Computed values

rev-vdW-DF2 gives the reaction Al(CH3CH(CH2)CH3)* → Al* + CH3CH(CH2)CH3* on Al-terminated Al3Ta(110) a Al-C distance in the transition state (breaking bond) of 2.15 Å, a magnitude of the transition state's imaginary frequency (rigid slab) of 58 cm-1, a net Bader charge on the adsorbate in the transition state of -0.31 e and a zero-point correction to the forward barrier of -0.03 eV.
rev-vdW-DF2 gives Al(CH3)2BrCl* decomposition to Al(CH3)BrCl* + CH3* on an Al-terminated γ-TiAl(110) slab (remark: a lower path, on which other bonds change too, may exist) a Al-C distance in the transition state (breaking bond) of 3.65 Å, a magnitude of the transition state's imaginary frequency (rigid slab) of 28 cm-1, a net Bader charge on the adsorbate in the transition state of -0.79 e and a zero-point correction to the forward barrier of -0.01 eV.
rev-vdW-DF2 predicts that the reaction Al(CH3)2(Cp)* → Al(CH3)2* + (Cp)* on Al-terminated θ-CuAl2(001) (remark: DFT didn't follow the whole path) has a Al-C distance in the transition state (breaking bond) of 2.14 Å, a magnitude of the transition state's imaginary frequency (rigid slab) of 86 cm-1 and a zero-point correction to the forward barrier of -0.02 eV.
rev-vdW-DF2 gives the reaction of adsorbed Al(CH3) with adsorbed H to form adsorbed Al and adsorbed CH4 on Al-terminated RuAl(100) a Al-C distance in the transition state (breaking bond) of 2.33 Å, a C-H distance in the transition state (forming bond) of 1.48 Å, a magnitude of the transition state's imaginary frequency (rigid slab) of 1442 cm-1, a net Bader charge on the adsorbate in the transition state of -0.58 e and a zero-point correction to the forward barrier of -0.02 eV.
rev-vdW-DF2 predicts that the reaction TiCpCl2* + AlH(CH3)2Cl* → Ti(CH3)CpCl2* + AlH(CH3)Cl* on Al-terminated Al3Ti(110) (remark: a much lower path may exist) has a Al-C distance in the transition state (breaking bond) of 2.72 Å, a Ti-C distance in the transition state (forming bond) of 2.18 Å, a magnitude of the transition state's imaginary frequency (rigid slab) of 134 cm-1, a net Bader charge on the adsorbate in the transition state of -1.07 e and a zero-point correction to the forward barrier of 0.04 eV.
rev-vdW-DF2 predicts that Al(CH3)* → Al* + CH3* on Mo(321) has a Al-C distance in the transition state (breaking bond) of 2.61 Å, a magnitude of the transition state's imaginary frequency (rigid slab) of 78 cm-1, a net Bader charge on the adsorbate in the transition state of 0.12 e and a zero-point correction to the forward barrier of -0.04 eV.
rev-vdW-DF2 gives the AlH(CH2CHCH2)* fragmentation step giving AlH* + CH2CHCH2* on an IrAl(110) slab with an Al/Ir mixed termination a Al-C distance in the transition state (breaking bond) of 2.92 Å, a magnitude of the transition state's imaginary frequency (rigid slab) of 134 cm-1, a net Bader charge on the adsorbate in the transition state of 0.54 e and a zero-point correction to the forward barrier of -0.04 eV.
rev-vdW-DF2 predicts that Al(CH3CH(CH2)CH3)F* → AlF* + CH3CH(CH2)CH3* on the Al/Co-terminated CoAl(110) surface has a Al-C distance in the transition state (breaking bond) of 2.43 Å, a magnitude of the transition state's imaginary frequency (rigid slab) of 88 cm-1, a net Bader charge on the adsorbate in the transition state of 0.47 e and a zero-point correction to the forward barrier of -0.03 eV.
rev-vdW-DF2 predicts that the surface reaction Al(CH3CH(CH2)CH3)3I(ads) → Al(CH3CH(CH2)CH3)2I(ads) + CH3CH(CH2)CH3(ads) on Al3Sc(111) with mixed Al/Sc termination has a Al-C distance in the transition state (breaking bond) of 2.47 Å, a magnitude of the transition state's imaginary frequency (rigid slab) of 139 cm-1, a net Bader charge on the adsorbate in the transition state of -0.75 e and a zero-point correction to the forward barrier of -0.02 eV.
rev-vdW-DF2 gives the reaction Al(iPr-amd)(CH3)* → Al(iPr-amd)* + CH3* on Al/Ni-terminated NiAl(110) (iPr-amd: N,N'-diisopropylacetamidinate) a Al-C distance in the transition state (breaking bond) of 2.96 Å, a magnitude of the transition state's imaginary frequency (rigid slab) of 32 cm-1, a net Bader charge on the adsorbate in the transition state of 0.60 e and a zero-point correction to the forward barrier of -0.03 eV.
rev-vdW-DF2 predicts that the Al(CH2CHCH2)I* fragmentation step giving AlI* + CH2CHCH2* on a RhAl(110) slab with an Al/Rh mixed termination has a Al-C distance in the transition state (breaking bond) of 2.86 Å, a magnitude of the transition state's imaginary frequency (rigid slab) of 90 cm-1, a net Bader charge on the adsorbate in the transition state of 0.24 e and a zero-point correction to the forward barrier of -0.03 eV.